Simulation summary

| Formula | Case | Method | Energy of zero-point vibrations [eV] |
|---|---|---|---|
| gaseous InMe2(NEt2)⁺ | doublet, cation of: (diethylamido)dimethylindium | ωB97X-D3(BJ) | 5.697 |
| gaseous ZrEtCl2 | name: dichloro(ethyl)zirconium | ωB97X-D3(BJ) | 1.779 |
| gaseous MoO2Cl2(OMe2)⁻ | doublet, in loosely held pieces, anion of: dichloro(dimethyl ether)dioxomolybdenum | ωB97X-D3(BJ) | 2.437 |
| gaseous Ge(OH)4⁻ | doublet, anion of: tetrahydroxygermane | ωB97X-D3(BJ) | 1.474 |